1. LaTe2S, nanosheet: HSE06 hybrid DFT (remark: doubtful) work function 4.9 eV
2. Y5PtAu4 (No. 123), (1 1 0) surface plane, slab thickness = 10.0 Å: DFT (PBEsol) surface energy 1.1 J/m2
3. rutile-type NiF2, indium substitutional on nickel (In_Ni), site fraction 1/8: r2SCAN meta-GGA lattice constant a 4.724 Å, lattice constant c 3.122 Å, mean distance from the doped site to its 6 nearest neighbours 2.112 Å, change in volume per atom 5.304 %
4. Ni10Au2In3Co (Pmmm): DFT (PBEsol) mean distance from Co to its 12 nearest neighbours 2.564 Å
5. Zn4SSePoTe (I-4): DFT (PBEsol) bulk modulus 57 GPa
6. PtNiGe2 (No. 11): HSE06 hybrid DFT density of states within about 0.2 eV of the Fermi level 0.280 states/eV per atom
7. MoW2Ge3Si3 (No. 38): r2SCAN meta-GGA formation energy -0.1 eV/atom
8. Co2PtNi4 (No. 44), (0 1 0) surface plane, slab thickness = 8.7 Å: DFT (PBEsol) mean distance to the nearest neighbour 2.419 Å, distance between the film's outermost nuclei 7.142 Å, shortest distance between two atoms 2.350 Å
9. Li2PbGeSe4 (I-42m), neutral Pb-on-Se antisite, 32-atom cell, from the pure elements: SevenNet-0 (machine-learned potential) formation energy 1.4 eV
10. Mg3Zn8Sn (No. 156), neutral zinc-site vacancy (V_Zn) (site 3 of 4), supercell size: 36 atoms, reference: pure elements: HSE06 hybrid DFT (remark: doubtful: it includes the strain energy of another functional's geometry) formation energy 0.5 eV
11. MgCdHg3S5 (R3m), (11-20) surface, 8.3 Å film: HSE06 hybrid DFT electron affinity 4.3 eV
12. ZnPbF6 (No. 148), (10-10) surface plane, slab thickness = 7.6 Å: HSE06 hybrid DFT calculated band gap 2.3 eV